Relaxed structures from a DFT study of the etch step Br2(g) → Br (on 1 O) + Br (on 1 W) (Br2 breaking its Br-Br bond) on bare monoclinic WO3(001)

They can include metastable forms and reference structures, such as a clean host or a free molecule. Learned potentials proposed many of the starting structures, and made any amorphous part.

A slab (Br2O96W32), relaxed in r2SCAN+rVV10 with the first 64 atoms held:
130
Lattice="10.4162 0 0 -0.0416 10.4161 0 0 0 30" pbc="T T F"
O 4.424 1.112 6
O 9.318 1.441 6.007
O 9.612 6.32 6
O 4.089 6.649 6.007
W 4.149 1.048 7.661
W 9.277 1.123 7.662
O 8.126 4.812 7.746
O 2.88 4.854 7.699
W 4.048 6.331 7.662
W 9.336 6.256 7.661
O 2.897 10.02 7.746
O 8.067 10.062 7.699
O 2.665 2.281 7.782
O 5.561 5.127 7.781
O 7.852 7.489 7.782
O 0.332 10.335 7.781
O 7.856 2.3 8.171
O 0.109 2.528 8.24
O 5.28 2.561 8.194
O 0.368 5.108 8.168
O 2.628 7.508 8.171
O 5.297 7.737 8.24
O 0.051 7.769 8.194
O 5.555 10.316 8.168
W 1.564 3.659 8.407
W 6.673 3.763 8.408
W 6.751 8.867 8.407
W 1.444 8.971 8.408
O 9.296 0.739 9.964
O 3.805 1.02 9.976
O 4.067 5.947 9.964
O 8.992 6.228 9.976
O 1.916 3.687 10.095
O 6.723 4.072 10.104
O 7.103 8.895 10.095
O 1.494 9.28 10.104
W 4.215 0.994 11.665
W 9.344 1.102 11.664
O 0.459 2.131 11.727
O 5.624 2.179 11.666
O 8.207 2.538 11.728
O 0.05 4.708 11.725
W 9.402 6.202 11.665
W 4.115 6.31 11.664
O 5.646 7.339 11.727
O 0.395 7.387 11.666
O 2.979 7.746 11.728
O 5.237 9.916 11.725
O 3.039 2.491 12.233
O 5.211 4.751 12.222
O 2.626 5.152 12.223
O 8.226 7.699 12.233
O -0.018 9.959 12.222
O 7.813 10.36 12.223
W 1.601 3.622 12.293
W 6.707 3.693 12.293
O 7.883 5.107 12.284
W 6.788 8.83 12.293
W 1.478 8.902 12.293
O 2.654 10.315 12.284
O 4.554 1.029 13.857
O 9.432 1.367 13.868
O 9.741 6.237 13.857
O 4.203 6.575 13.868
O 6.738 3.258 13.978
O 1.204 3.588 13.988
O 1.508 8.465 13.977
O 6.394 8.794 13.988
W 9.459 0.924 15.551
W 4.155 0.986 15.55
O 2.722 2.13 15.613
O 3.068 4.718 15.555
O 8.324 4.675 15.625
O 5.742 5.089 15.632
W 4.231 6.132 15.551
W 9.347 6.195 15.555
O 7.915 7.339 15.632
O 3.092 9.88 15.613
O 8.253 9.927 15.554
O 0.512 10.296 15.633
O 7.966 2.088 16.109
O 5.293 2.494 16.123
O 0.494 5.127 16.111
O 2.739 7.295 16.108
O 0.069 7.702 16.122
O 5.676 10.337 16.104
O 0.131 2.446 16.183
W 6.817 3.517 16.182
W 1.542 3.616 16.177
O 5.319 7.654 16.181
W 1.591 8.725 16.183
W 6.727 8.829 16.179
O 9.437 0.552 17.736
O 3.847 0.917 17.742
O 4.211 5.769 17.738
O 9.07 6.131 17.771
O 1.962 3.595 17.865
O 6.875 3.875 17.883
O 7.125 8.828 17.871
O 1.653 9.082 17.884
W 4.193 0.947 19.432
W 9.503 0.854 19.434
W 4.273 6.065 19.437
W 9.403 6.155 19.467
O 0.491 2.037 19.645
O 5.657 2.078 19.599
O 0.152 4.679 19.641
O 0.438 7.283 19.635
O 8.333 2.339 19.686
O 5.663 7.264 19.653
O 3.095 7.541 19.707
O 5.332 9.92 19.694
O 8.283 7.573 20.017
O 3.114 2.349 20.058
O 5.359 4.688 20.056
O 2.798 5.033 20.095
O 8.02 4.994 20.135
O 0.133 9.89 20.052
O 2.813 10.205 20.139
O 7.988 10.251 20.105
W 6.887 3.48 20.169
W 1.621 3.563 20.167
W 1.67 8.706 20.189
W 6.812 8.776 20.179
O 6.843 3.185 21.831
O 1.333 3.499 21.829
O 6.551 8.69 21.844
O 1.63 8.436 21.853
Br 9.284 5.705 22.555
Br 0.541 6.183 24.047

A slab (Br2O96W32), relaxed in r2SCAN+rVV10 with the first 64 atoms held:
130
Lattice="10.4162 0 0 -0.0416 10.4161 0 0 0 30" pbc="T T F"
O 4.424 1.112 6
O 9.318 1.441 6.007
O 9.612 6.32 6
O 4.089 6.649 6.007
W 4.149 1.048 7.661
W 9.277 1.123 7.662
O 8.126 4.812 7.746
O 2.88 4.854 7.699
W 4.048 6.331 7.662
W 9.336 6.256 7.661
O 2.897 10.02 7.746
O 8.067 10.062 7.699
O 2.665 2.281 7.782
O 5.561 5.127 7.781
O 7.852 7.489 7.782
O 0.332 10.335 7.781
O 7.856 2.3 8.171
O 0.109 2.528 8.24
O 5.28 2.561 8.194
O 0.368 5.108 8.168
O 2.628 7.508 8.171
O 5.297 7.737 8.24
O 0.051 7.769 8.194
O 5.555 10.316 8.168
W 1.564 3.659 8.407
W 6.673 3.763 8.408
W 6.751 8.867 8.407
W 1.444 8.971 8.408
O 9.296 0.739 9.964
O 3.805 1.02 9.976
O 4.067 5.947 9.964
O 8.992 6.228 9.976
O 1.916 3.687 10.095
O 6.723 4.072 10.104
O 7.103 8.895 10.095
O 1.494 9.28 10.104
W 4.215 0.994 11.665
W 9.344 1.102 11.664
O 0.459 2.131 11.727
O 5.624 2.179 11.666
O 8.207 2.538 11.728
O 0.05 4.708 11.725
W 9.402 6.202 11.665
W 4.115 6.31 11.664
O 5.646 7.339 11.727
O 0.395 7.387 11.666
O 2.979 7.746 11.728
O 5.237 9.916 11.725
O 3.039 2.491 12.233
O 5.211 4.751 12.222
O 2.626 5.152 12.223
O 8.226 7.699 12.233
O -0.018 9.959 12.222
O 7.813 10.36 12.223
W 1.601 3.622 12.293
W 6.707 3.693 12.293
O 7.883 5.107 12.284
W 6.788 8.83 12.293
W 1.478 8.902 12.293
O 2.654 10.315 12.284
O 4.554 1.029 13.857
O 9.432 1.367 13.868
O 9.741 6.237 13.857
O 4.203 6.575 13.868
O 6.737 3.25 13.976
O 1.205 3.587 13.988
O 1.506 8.458 13.977
O 6.395 8.791 13.988
W 9.464 0.918 15.549
W 4.154 0.98 15.55
W 4.238 6.125 15.549
O 2.726 2.129 15.616
O 3.067 4.717 15.555
O 8.325 4.668 15.606
O 5.745 5.083 15.615
W 9.347 6.186 15.555
O 7.92 7.336 15.637
O 3.094 9.875 15.595
O 8.253 9.924 15.555
O 0.514 10.29 15.616
O 7.97 2.084 16.113
O 5.296 2.489 16.131
O 0.494 5.123 16.112
O 2.743 7.294 16.115
O 0.072 7.696 16.137
O 5.677 10.333 16.104
O 0.134 2.44 16.181
W 6.82 3.51 16.176
W 1.544 3.614 16.181
O 5.323 7.648 16.18
W 1.593 8.718 16.173
W 6.729 8.825 16.181
O 9.453 0.54 17.726
O 3.837 0.893 17.735
O 4.23 5.747 17.727
O 9.047 6.09 17.774
O 1.957 3.593 17.869
O 6.887 3.895 17.872
O 7.122 8.824 17.874
O 1.668 9.113 17.87
W 9.498 0.852 19.423
W 4.217 0.966 19.418
W 4.272 6.057 19.424
O 5.659 2.087 19.518
W 9.417 6.173 19.462
O 0.442 7.309 19.5
O 8.323 2.319 19.634
O 3.091 7.528 19.629
O 0.485 2.04 19.665
O 0.173 4.695 19.683
O 5.659 7.26 19.67
O 5.342 9.922 19.714
O 5.382 4.686 20.04
O 8.277 7.551 20.018
O 0.149 9.891 20.035
O 3.11 2.326 20.056
W 6.911 3.508 20.146
O 2.824 5.014 20.102
W 1.685 8.722 20.126
O 8.007 10.228 20.105
W 1.616 3.558 20.184
O 8.068 4.963 20.171
W 6.804 8.771 20.189
O 2.839 10.18 20.163
O 6.816 3.115 21.787
O 1.36 3.489 21.849
O 1.588 8.331 21.777
O 6.562 8.691 21.856
Br 10.207 6.491 22.597
Br 8.769 4.895 23.413
